Simulation summary

Q: What does LAK on r2SCAN geometries give for an O atom (bonded to 1 Ga and 3 Zn at 1.87 to 2.01 Å) in amorphous ternary oxide containing gallium and zinc in a mole ratio of 1 to 2 (sample 2, generated by quenching, no defect introduced) (remark: such values missed their lab check; a learned potential made the glass)?
A: The C_Q(¹⁷O) is 1.12 MHz.

Q: What does HSE06-D3(BJ)//r2SCAN+rVV10 give for the reaction O-H* + SiH2(NHtBu)2 → O-SiH(NHtBu)2* + H2 (first ligand exchange) on (101) surface of α-cristobalite SiO<sub>2</sub> with 4.9 Q³ silanols per nm² (lateral cell size 1.63 nm²)?
A: The E<sub>LUMO</sub> − E<sub>vac</sub> of the slab after reaction, with any gaseous byproduct removed is -1.01 eV.

Task: estimate the optB88-vdW//rev-vdW-DF2 result for the reaction Rh(EtCp)(chd)* + O* → Rh(cyclo[CH2CHCHCHCHCH])(EtCp)* + OH* on Rh(211) (chd: 1,3-cyclohexadiene) (remark: this method puts whole depositions too far uphill; a bond is so stretched that an adsorbate may be little more than its pieces).
Answer: ΔE<sub>r</sub> (each adsorbed species calculated separately) -1.75 eV

Q: What does r2SCAN+rVV10//rev-vdW-DF2 give for Rh(CH<sub>3</sub>NC(CH<sub>3</sub>)NCH<sub>2</sub>)(CO)<sub>2</sub>* → Rh(CO)<sub>2</sub>* + CH<sub>3</sub>NC(CH<sub>3</sub>)NCH<sub>2</sub>* on the Al/Rh-terminated RhAl(110) surface (remark: this method puts whole depositions too far uphill)?
A: The ΔE<sub>r</sub> (each adsorbed species calculated separately) is -0.67 eV.

Task: estimate the HSE06 on r2SCAN geometries result for an O atom (bonded to 3 Zn; 2.10 Å from the defect) at interstitial H (charge -1; as a hydroxyl; nearest metals Zn at 2.5 Å, Zn at 2.6 Å, Zn at 2.7 Å, Zn at 3.0 Å and Zn at 3.0 Å) in amorphous ternary oxide containing gallium and zinc in a mole ratio of 1 to 5 (remark: such values missed their lab check; a learned potential made the glass; it may ionize in a larger cell; metals trap two of the electrons, and in HSE06 such forms are almost never as stable as charge +1).
Answer: C_Q(¹⁷O) 2.17 MHz

Q: What does HSE give for Mo on Al's site in ScAl7N8 (Cm) (an ordered alloy, on the 2a site with 4 N neighbours at a mean 1.91 Å, with the pure elements as reservoirs) (remark: a hybrid suits this metal reservoir poorly; not checked against measurements)?
A: The E<sub>f</sub>(q = -1, E<sub>F</sub> = E<sub>VBM</sub>) is 8.69 eV and the E<sub>f</sub>(q = -2, E<sub>F</sub> = E<sub>VBM</sub>) is 13.91 eV.

Task: estimate the r²SCAN result for N_O in amorphous In-Zn oxide (In:Zn = 1:5) (O site originally coordinated by three Zn at 2.02, 2.04 and 2.05 Å and one In at 2.30 Å) (remark: a learned potential made the glass; not checked against measurements, and a related check on crystals missed; a single hole may be bound too weakly; one site in one model).
Answer: E<sub>c</sub> − ε(+1/0) 0.35 eV, E<sub>c</sub> − ε(0/-1) 0.37 eV, ε(+1/0) − E<sub>v</sub> 0.52 eV and ε(0/-1) − E<sub>v</sub> 0.50 eV

Task: estimate the r²SCAN result for interstitial O in RhSi (Pnma, no. 62) (lowest-energy site, O coordinated by 3 Si and 1 Rh).
Answer: O LVM energy (lowest of 3 modes, fixed host) 44 meV, energy quantum of the second-highest of the three localised oxygen vibrations with the host held fixed 52 meV and ħω_max of the three O modes (fixed host) 78 meV

Task: estimate the HSE06 on r2SCAN geometries result for an In atom (bonded to 6 O; 3.66 Å from the defect) at an O vacancy (charge +2; the missing O was bonded to 4 In; nearest metals In at 2.3 Å, In at 2.3 Å, In at 2.3 Å, In at 2.5 Å and In at 3.3 Å) in amorphous In-Zn oxide (In:Zn = 1:1) (remark: such values missed their lab check, which had only other elements; a learned potential made the glass; the structure isn't a minimum in HSE06; includes a lasting rearrangement of the glass).
Answer: ¹¹⁵In quadrupolar coupling constant C_Q -153 MHz

Task: estimate the r2SCAN+rVV10 result for the removal of one surface atom as Ir(g) on clean Ir(111) surface after uptake of 5.2 Br atoms/nm² (A = 0.76 nm² per surface cell) (remark: not checked against measurements; an upper bound).
Answer: energy required for removal at the least strongly held site found, any ligands being taken from the surface 8.29 eV

Q: What does PW6B95-D3(BJ)//ωB97X-D3(BJ) give for the gas-phase reaction Ru(tmm)(CO)2 + Si(NH2)(OSiH3)3 → RuH(NHSi(OSiH3)3)(tmm)(CO)2 (second reactant: a molecular model of an amino group on oxide; surface modeled: silicon oxynitride; tmm: trimethylenemethane) (remark: not checked against measurements; the saddle lies below the product)?
A: The singlet TS enthalpy relative to isolated reactants (T = 298 K) is 75.2 kJ mol⁻¹.

Q: What does r2SCAN+rVV10//rev-vdW-DF2 give for CHCHCCH* + O* -> CHCCHC* + OH* on Ru (10-15) (remark: not checked against measurements)?
A: The ΔE<sub>r</sub> (each adsorbed species calculated separately) is 0.20 eV.